| Compound | Symmetry | Case | Method | Remark | Result | measured |
|---|---|---|---|---|---|---|
| intermetallic CaPdCu(101) surface | Pnma | - | the study of adsorption in HSE06+D4 (starting from r²SCAN's structures) | - | energy of adsorption of hydrogen from D4-corrected HSE06 -0.464 eV; adsorption energy E_ads of CO calculated using HSE06 with the D4 dispersion correction -1.25 eV; ΔΔE_ads(H − CO) with the D4-corrected HSE06 hybrid functional 0.79 eV | - |
| cubic aluminum phosphide | - | carriers: holes | HSE06 with spin-orbit coupling where it matters, at 300 K | - | hole density-of-states effective mass (HSE06) 1.58 m0 | - |
| yttrium aluminum oxide Y4Al4O11 | P1 | Ni_{Al} | the study of a defect in DD-RSH-CAM (with r²SCAN's lattice and size correction) | - | E_C − E_D (DD-RSH-CAM) 2.92 eV; defect acceptor level above the VBM (DD-RSH-CAM) 0.88 eV; DD-RSH-CAM depth of the defect's deepest level from the nearer band edge 0.99 eV | - |
| fluorite-type cobalt disilicide(111) surface | Fm-3m | treated as non-magnetic | DFT-r2SCAN | - | work function φ 5.25 eV | CoSi2 (Fm-3m): work function 4.4 eV |
| Sc2MoO6 | P42/mnm | - | r²SCAN+U | - | atomic volume 11.7 A^3/atom | - |
| HfZrO | P21/c | (302) surface | DFT-r2SCAN | - | work function φ 3.18 eV | - |
| K2RbOCl | P4/mbm | - | r²SCAN+rVV10 | - | particle elongation (Gibbs–Wulff construction) 1; flatness of the minimum-surface-energy crystal shape 1.053; relative area of the most exposed facet family in the Wulff construction 26 %; weighted surface energy γ̄ (Wulff shape) 0.33 J/m2; E_f of a 5 nm nanoparticle -1.528 eV per atom; sphericity of the Wulff shape 0.92 | - |
| Hf3GeN2 | P6_3/mmc | - | DFT-r2SCAN | - | atomic volume 13.9 A^3/atom | - |
| Cu2In2Te3S | C2 | - | HSE06+D3 | - | theoretical band gap 1.16 eV | - |
| lithium vanadium oxide Li4V5O10 | P-1 | - | r²SCAN+U | - | mass per unit volume 4.10 g/cm3; energy above the lowest-energy combination of other phases 32 meV atom⁻¹ | - |
| strontium hafnium tin oxide Sr23Hf4SnO32 | Cmmm | - | DFT-r2SCAN | - | net magnetic moment μ 0.00 Bohr magnetons per atom | - |
| ordered Hg0.5Cd0.5Se0.5S0.5(11-20) surface | R3m | - | DFT-r2SCAN | on (11−20), next to Cd and S | kinetic barrier to dissociation of surface-bound H2 with the r2SCAN meta-GGA 1.04 eV; H2 dissociation barrier starting from the gas-phase molecule at the r2SCAN level 0.977 eV; DFT-r2SCAN energy of side-by-side H2 dissociation products 0.65 eV; TS energy for H2 bond scission calculated with the r2SCAN meta-GGA 0.98 eV | - |
| intermetallic BaAgInSn2 | I-4m2 | - | r²SCAN+rVV10 | - | net magnetic moment μ 0.00 Bohr magnetons per atom | - |
| hexagonal bismuth phosphate | P3_121 | - | r²SCAN+rVV10 | - | particle elongation (Gibbs–Wulff construction) 1.16; flatness of the minimum-surface-energy crystal shape 1; relative area of the most exposed facet family in the Wulff construction 51 %; weighted surface energy γ̄ (Wulff shape) 0.71 J/m2; E_f of a 5 nm nanoparticle -2.030 eV per atom; sphericity of the Wulff shape 0.92 | - |
| Y12Cu5Sb | Immm | - | DFT-r2SCAN | - | atomic volume 26.0 A^3/atom | - |
| Ta7Zn16SbN24 | Pm | - | r²SCANh | - | theoretical band gap 3.12 eV | - |
| ordered ScSe0.2S0.8 | R-3m | - | r²SCAN+rVV10 | - | E_f -2.09 eV per atom | - |
| neodymium palladium phosphide NdPdP | P6_3/mmc | Zn_{i} | DFT-r2SCAN | with the framework broken | binding energy (BE) of one additional Zn atom -1.92 eV | - |
| La3Pt4In4 | Immm | - | DFT-r2SCAN | - | E_f -1.03 eV per atom | - |
| Lu15InV16O64 | I-4m2 | - | DFT-r2SCAN | - | net magnetic moment μ 0.00 Bohr magnetons per atom | - |
| nickel palladium phosphide Ni2PdP | Cmcm | - | DFT-r2SCAN | - | net magnetic moment μ 0.00 Bohr magnetons per atom | - |
| BaSr2O3 | P-3m1 | - | r²SCAN+rVV10 | - | net magnetic moment μ 0.00 Bohr magnetons per atom | - |
| intermetallic Sc2OsZn | Fm-3m | - | r²SCAN+rVV10 | - | E_f -0.46 eV per atom | - |
| calcium gadolinium oxide CaGdO2 | R-3m | S_{i} | DFT-r2SCAN | - | S-induced change in net cell magnetic moment (one atom added) 0.06 μB | - |
| intermetallic Nb3Ag2 | I4/mmm | - | r²SCAN+rVV10 | - | E_f 0.11 eV per atom | - |
| Ti3P-type La3Ge(110) surface | - | - | DFT-r2SCAN | - | work function φ 2.60 eV | - |
| sodium silver telluride NaAgTe | Pnma | (101) slab | r²SCAN+rVV10 | - | E_surf 0.44 J/m2 | - |
| Zr4PSe5 | C2/m | - | r²SCAN+rVV10 | - | atomic volume 22.9 A^3/atom | - |
| PbB2Se4 | P2_1/c | - | a fit to the RPA's screening (on r²SCAN's bands) | - | range-separation parameter of the model dielectric function 1.19 Å⁻¹ | - |
| ZnLi2SiTe4 | I-42m | - | r²SCAN+rVV10 | with most of the surface rearranged | particle elongation (Gibbs–Wulff construction) 1.09; flatness of the minimum-surface-energy crystal shape 1; relative area of the most exposed facet family in the Wulff construction 55 %; weighted surface energy γ̄ (Wulff shape) 0.43 J/m2; E_f of a 5 nm nanoparticle -0.488 eV per atom; sphericity of the Wulff shape 0.95 | - |
| ordered MgSn0.5Ge0.5P2 | I-4 | vanadium replacing Ge | the study of a defect (r²SCAN, against HSE06's band edges) | - | defect formation energy at mid-gap under the most favorable growth conditions 1.69 eV; defect formation energy at mid-gap on the lowest-energy site under the most favorable growth conditions 1.69 eV | - |
| Hf3Tc2Pd | P4/mmm | - | DFT-r2SCAN | - | surface energy for the energetically favored orientation and termination 1.74 J/m2; work function ϕ of the energetically favoured termination of the easiest-to-form crystal face 3.27 eV | - |